{"formula": "Zr2AsO", "sg": "R-3m", "case": "at 7.5 GPa", "xc": "rev-vdW-DF2", "density of states within about 0.2 eV of the Fermi level [states/eV per atom]": 0.530, "mean Fermi velocity [10⁵ m/s]": 4.631}
{"formula": "Bi5GaIn4", "sg": "#160", "case": "ε_biax = +1.5% in the (0001) plane", "xc": "GGA-PBE", "remark": "doubtful", "density of states within about 0.2 eV of the Fermi level [states/eV per atom]": 0.141}
{"formula": "Zr2CN", "sg": "#166", "case": "ε = -2.25% along [11-20], all other strain components zero", "xc": "GGA-PBEsol", "density of states within about 0.2 eV of the Fermi level [states/eV per atom]": 0.249, "mean Fermi velocity [10⁵ m/s]": 8.259, "energy relative to the unstrained cell [meV/atom]": 10.14, "uniaxial stress, positive in tension [GPa]": -11.79}
{"formula": "C15 Pt2La", "xc": "GGA-PBEsol", "density of states within about 0.2 eV of the Fermi level [states/eV per atom]": 0.377}
{"formula": "NiCoPAs", "sg": "#25", "xc": "GGA-PBEsol", "density of states within about 0.2 eV of the Fermi level [states/eV per atom]": 0.588}
{"formula": "TaMoS3Se", "sg": "P3m1", "case": "-1% biaxial strain in the (0001) plane", "xc": "rev-vdW-DF2", "density of states within about 0.2 eV of the Fermi level [states/eV per atom]": 0.440}
{"formula": "VHfCu2O4", "sg": "#123", "case": "cell parameters taken from Li2HfVO4", "xc": "GGA-PBEsol", "density of states within about 0.2 eV of the Fermi level [states/eV per atom]": 0.323, "spin polarisation near the Fermi level [%]": 41.78, "largest spin moment on one atom [μB]": 1.950}
{"formula": "MoB2 (molybdenum diboride)", "sg": "#194", "xc": "GGA-PBEsol", "density of states within about 0.2 eV of the Fermi level [states/eV per atom]": 0.210}
{"formula": "Hg2SSe", "sg": "#38", "xc": "DFT-LDA", "density of states within about 0.2 eV of the Fermi level [states/eV per atom]": 0.396, "mean Fermi velocity [10⁵ m/s]": 6.416}
{"formula": "Ru2LaKO6", "sg": "#123", "case": "biaxially strained by -3% in the (100) plane, cell otherwise fixed", "xc": "GGA-PBEsol", "density of states within about 0.2 eV of the Fermi level [states/eV per atom]": 0.544, "energy relative to the unstrained cell [meV/atom]": 37.01, "mean in-plane stress, positive in tension [GPa]": -17.87}
{"formula": "Pd3VZr2Si3", "sg": "#38", "xc": "GGA-PBE", "density of states within about 0.2 eV of the Fermi level [states/eV per atom]": 0.480, "largest spin moment on one atom [μB]": 0.997}
{"formula": "WZrS3Se", "sg": "P3m1", "case": "-1.2% biaxial strain in the (0001) plane", "xc": "r²SCAN+rVV10", "remark": "doubtful", "density of states within about 0.2 eV of the Fermi level [states/eV per atom]": 0.202}
{"formula": "L12 Au3Ni", "sg": "#221", "xc": "RPBE", "remark": "doubtful", "density of states within about 0.2 eV of the Fermi level [states/eV per atom]": 0.757, "mean Fermi velocity [10⁵ m/s]": 4.095}
{"formula": "CrNb2Hf2C5", "sg": "#160", "xc": "GGA-PBEsol", "density of states within about 0.2 eV of the Fermi level [states/eV per atom]": 0.429, "spin polarisation near the Fermi level [%]": 22.86, "largest spin moment on one atom [μB]": 1.444}
{"formula": "Pt2GeSi", "sg": "Pmn21", "case": "+1.5% biaxial strain in the (001) plane", "xc": "GGA-PBEsol", "density of states within about 0.2 eV of the Fermi level [states/eV per atom]": 0.251}
{"formula": "MoTaS2Se2", "sg": "#187", "case": "ε_biax = +3% in the (0001) plane", "xc": "r²SCAN+rVV10", "remark": "doubtful: the average over energy may be far from the value at the Fermi level itself, and can even change the other way", "density of states within about 0.2 eV of the Fermi level [states/eV per atom]": 0.408}
{"formula": "half-Heusler MgAuSn", "sg": "F-43m", "xc": "GGA-PBEsol", "density of states within about 0.2 eV of the Fermi level [states/eV per atom]": 0.342, "mean Fermi velocity [10⁵ m/s]": 10.00}
{"formula": "bcc platinum", "xc": "GGA-PBEsol", "density of states within about 0.2 eV of the Fermi level [states/eV per atom]": 0.996, "mean Fermi velocity [10⁵ m/s]": 6.613}
{"formula": "Fe2CrHf", "sg": "#123", "case": "uniaxial strain ∥ [001]: -1.2%", "xc": "GGA-PBE", "density of states within about 0.2 eV of the Fermi level [states/eV per atom]": 1.179, "mean Fermi velocity [10⁵ m/s]": 1.957, "energy relative to the unstrained cell [meV/atom]": 1.719, "uniaxial stress, positive in tension [GPa]": -2.627}
{"formula": "ReNbB", "sg": "#69", "case": "uniaxial strain ∥ [001]: -1.5%", "xc": "GGA-PBE", "density of states within about 0.2 eV of the Fermi level [states/eV per atom]": 0.655, "energy relative to the unstrained cell [meV/atom]": 3.676, "uniaxial stress, positive in tension [GPa]": -6.381}
{"formula": "CoAl (cobalt monoaluminide)", "sg": "#166", "case": "uniaxial strain ∥ [11-20]: +0.75%", "xc": "DFT-LDA", "density of states within about 0.2 eV of the Fermi level [states/eV per atom]": 0.988, "mean Fermi velocity [10⁵ m/s]": 3.282, "spin polarisation near the Fermi level [%]": -12.07, "largest spin moment on one atom [μB]": 0.491}
{"formula": "Ga3Mo2", "sg": "#83", "xc": "r²SCAN", "density of states within about 0.2 eV of the Fermi level [states/eV per atom]": 0.569}
{"formula": "GaCu3N", "sg": "#221", "case": "at 10 GPa", "xc": "r²SCAN+SOC", "density of states within about 0.2 eV of the Fermi level [states/eV per atom]": 0.348}
{"formula": "GeSi3C6", "sg": "#160", "case": "at 8 GPa", "xc": "DFT-LDA", "density of states within about 0.2 eV of the Fermi level [states/eV per atom]": 0.226}